Simulation summary

With r2SCAN, we obtain for Al<sub>2</sub>CoCu (Fm-3m, No. 225) a formation energy of -0.34 eV/atom. With r2SCAN, we obtain for PbSO4 (P3221) an average volume per atom of 16.9 Å^3/atom.